| crystal | symmetry | system | theory | remark | result |
|---|---|---|---|---|---|
| Ti-Mo compound Ti5Mo | P-1 | - | mTASK | - | electronic density of states near the Fermi level (within about 0.2 eV) 0.994 states/eV per atom |
| titanium iridium germanide (TiIrGe) | P-6m2 | (11-20)-oriented surface, 10.6 Å slab | r2SCAN+SOC | - | electronic density of states near the Fermi level (within about 0.2 eV) 0.857 states/eV per atom |
| lanthanum copper oxide (La4Cu2O) | I4/mmm | (100)-oriented surface, 4.9 Å slab | r2SCAN+rVV10 | - | electronic density of states near the Fermi level (within about 0.2 eV) 1.176 states/eV per atom |
| calcium silver copper silicide (CaAgCuSi2) | I-4m2 | - | SCAN+rVV10 | - | electronic density of states near the Fermi level (within about 0.2 eV) 0.272 states/eV per atom |
| Co-Sn compound CoSn2 | - | (100) film, approx. thickness 13 Å, Ge instead of the outermost Sn | HSE06 | - | electronic density of states near the Fermi level (within about 0.2 eV) 0.418 states/eV per atom |
| zirconium germanide (Zr2Ge) | - | (100) film, roughly 8 angstroms thick | GAM | - | electronic density of states near the Fermi level (within about 0.2 eV) 1.212 states/eV per atom |
| barium palladium germanide (BaPdGe2) | R-3m | (11-20)-oriented surface, 12.8 Å slab | PBEsol | - | electronic density of states near the Fermi level (within about 0.2 eV) 0.460 states/eV per atom |
| Ti10Sn7 | P-31m | (11-20) surface, 8.1 Å film | r²SCAN | - | electronic density of states near the Fermi level (within about 0.2 eV) 1.119 states/eV per atom |
| Ag-Cu compound AgCu3 | P4/nmm | - | SG4 | - | electronic density of states near the Fermi level (within about 0.2 eV) 0.298 states/eV per atom |
| CrRu2 | P63/mmc | - | PBEsol | - | electronic density of states near the Fermi level (within about 0.2 eV) 0.764 states/eV per atom |
| Zr4CuC2N | R-3m | (11-20)-oriented surface, 8.2 Å slab | LDA | - | electronic density of states near the Fermi level (within about 0.2 eV) 0.477 states/eV per atom |
| In2PSb | P21/m | - | WC | - | electronic density of states near the Fermi level (within about 0.2 eV) 0.390 states/eV per atom |
| calcium lanthanum selenide (CaLaSe2) | I4_1/amd | (001)-oriented surface, 14.8 Å slab | r²SCAN | doubtful: the k-mesh, or the interpolation on it, may be too coarse | electronic density of states near the Fermi level (within about 0.2 eV) 0.349 states/eV per atom |
| Sr-Ca-Au-Al compound SrCaAuAl | Amm2 | - | PBEsol | - | electronic density of states near the Fermi level (within about 0.2 eV) 0.838 states/eV per atom; mean Fermi velocity ⟨vF⟩ 4.029 10⁵ m/s; Hill-averaged shear modulus GH 13.65 GPa; isotropic Young's modulus in the Voigt–Reuss–Hill (VRH) scheme 36.18 GPa; Poisson's ratio (Voigt–Reuss–Hill average) 0.326; longitudinal wave speed cL in a polycrystal 3.192 km s⁻¹ |
| Mg-Pt-Pd compound MgPtPd4 | Cmmm | - | HISS | - | electronic density of states near the Fermi level (within about 0.2 eV) 0.620 states/eV per atom |
| Ti-Au-Al compound TiAu2Al | Fm-3m | (110)-oriented surface, 4.5 Å slab | HSE06 | - | electronic density of states near the Fermi level (within about 0.2 eV) 0.654 states/eV per atom |
| RhPd | - | (11-20) film, about 10 Å thick, with Li for the outermost Pd | r²SCAN | - | electronic density of states near the Fermi level (within about 0.2 eV) 1.476 states/eV per atom |
| RuB | - | (11-20) film, about 7 Å thick | r²SCAN | - | electronic density of states near the Fermi level (within about 0.2 eV) 0.478 states/eV per atom |
| yttrium copper manganese telluride (YCuMnTe3) | Cmcm | sheet, thickness of 2 layers | r2SCAN+rVV10 | - | electronic density of states near the Fermi level (within about 0.2 eV) 0.059 states/eV per atom; spin polarization around the Fermi energy 19.35 %; largest local magnetic moment (spin contribution) 4.300 Bohr magnetons |
| potassium tungsten sulfide (K3WS4) | I-43m | (001)-oriented surface, 15.2 Å slab | HSE06 | - | electronic density of states near the Fermi level (within about 0.2 eV) 0.609 states/eV per atom |
| Y6C2NTe3 | C2/m | (010)-oriented surface, 11.3 Å slab | HSE06 | - | electronic density of states near the Fermi level (within about 0.2 eV) 0.341 states/eV per atom |
| Rh5Pd | P4/mmm | - | r2SCAN+SOC | - | electronic density of states near the Fermi level (within about 0.2 eV) 1.440 states/eV per atom |
| GeSi6C | R3m | (11-20) surface, 7.4 Å film | PBEsol | - | electronic density of states near the Fermi level (within about 0.2 eV) 0.252 states/eV per atom |
| Hf3Ti2N5 | I4/mmm | (110) surface, 8.8 Å film | HISS | doubtful | electronic density of states near the Fermi level (within about 0.2 eV) 0.299 states/eV per atom |
| Mg-Pd-Al compound Mg2PdAl | P6_3/mmc | (0001)-oriented surface, 4.3 Å slab | mBEEF | - | electronic density of states near the Fermi level (within about 0.2 eV) 0.309 states/eV per atom |
| Mn-Ga-Al compound Mn3Ga2Al2 | - | (100) film, ~8 Å thick, indexed on the ordered crystal's axes, outermost Al replaced by Sn | LDA+SOC | - | electronic density of states near the Fermi level (within about 0.2 eV) 0.798 states/eV per atom; largest local magnetic moment (spin contribution) 2.744 Bohr magnetons; maximum on-site orbital magnetic moment (absolute value) 0.034 Bohr magnetons |
| Ta-Pt-Cu-Zn compound TaPtCuZn | F-43m | (110)-oriented surface, 17.4 Å slab | r2SCAN+D3(BJ)-ATM+SOC | - | electronic density of states near the Fermi level (within about 0.2 eV) 0.504 states/eV per atom |
| CsCl-type VRu | - | (110)-oriented surface, 4.2 Å slab | HSE06 | - | electronic density of states near the Fermi level (within about 0.2 eV) 0.711 states/eV per atom |
| calcium copper phosphide (CaCuP2) | Cmcm | (001)-oriented surface, 12.8 Å slab | PBEsol | doubtful: the cells may differ in a second way, such as a distortion that only some of them made, so their differences needn't come from the stated change | electronic density of states near the Fermi level (within about 0.2 eV) 0.175 states/eV per atom |
| calcium tantalum germanide (CaTaGe) | P4/nmm | (101)-oriented surface, 14.3 Å slab | r²SCAN | - | electronic density of states near the Fermi level (within about 0.2 eV) 0.504 states/eV per atom |
| W-Co-Ni compound WCoNi2 | I4/mmm | - | r²SCAN | doubtful: the cells may be in different spin or electronic states, so their differences needn't come from the stated change | electronic density of states near the Fermi level (within about 0.2 eV) 0.783 states/eV per atom |
| strontium gold copper silicide (SrAuCuSi2) | I-4m2 | (100)-oriented surface, 4.2 Å slab | PBEsol | - | electronic density of states near the Fermi level (within about 0.2 eV) 0.561 states/eV per atom |